Simulation summary

Q: What does PBE0-D3(BJ)//ωB97X-D3(BJ) give for gaseous MoCpMe⁻ (doublet, anion of: (cyclopentadienyl)(methyl)molybdenum)?
A: The electronic energy of the sextet relative to the doublet is 0.03 eV and the electronic energy of the quartet relative to the doublet is 0.28 eV.